Calculated properties

Ag1 F8 Mn1 Na2 (#65); r²SCAN+U; calculated band gap 1.19 eV
Hg2 N1 O4 (#14); hybrid DFT (HSE06); calculated band gap 2.56 eV
Br2 Ca2 O5 Ti2 (#139); hybrid DFT (HSE06); calculated band gap 3.70 eV
Ba1 O1 Se1 Zn1 (#63); hybrid DFT (HSE06); calculated band gap 3.00 eV